Formula & System & Method & Remark & (+1/0) charge transition level above the a-La2O3 VBM [eV] \\
\hline
oxygen vacancy (V_O) close to the interface between amorphous La2O3 and amorphous SiO2 & d = 1.8 Å from interface 1 into a-La2O3, local coordination 4 × La & HISS & one site in one model; a metastable level in HSE06; the glass itself may hold the carrier; a nearby site is lower; a lower state of another sort isn't counted; the same calculation in HSE06 missed its lab check & 4.72 \\